{"formula": "Hf2TaS5Te", "sg": "P3m1, trigonal", "xc": "DFT (LDA)", "D(E) averaged from about 0.4 eV below to about 0.4 eV above EF [states/eV per atom]": 0.349}